Calculated properties

In3Al2P2Sb3 in R3m, -3% biaxial strain in the (0001) plane by r2SCAN meta-GGA (remark: without LO-TO splitting) -> highest Γ-point phonon frequency 430 1/cm